Simulation summary

| compound | system | method | total energy per atom referenced to zero strain [meV atom⁻¹] | uniaxial stress (tension positive) [GPa] |
|---|---|---|---|---|
| tetragonal zirconia | under uniaxial strain of +3% in the [110] direction, other dimensions fixed | PBE | 12.97 | 12.17 |